{"compound": "tantalum trialuminide", "space_group": "#139", "system": "missing Al atom neighboring N at an interstitial site (v_Al–Nᵢ), Al vacancy at Wyckoff 2b, D0_22 structure", "method": "PBEsol + defect scattering theory", "remark": "not checked against measurements; only the initial slope, as a whole at.% may add far less; may not be converged with the cell's size; spin-orbit coupling would change it", "direction-averaged residual resistivity per atomic percent in the dilute limit [μΩ cm per at.%]": 57.4}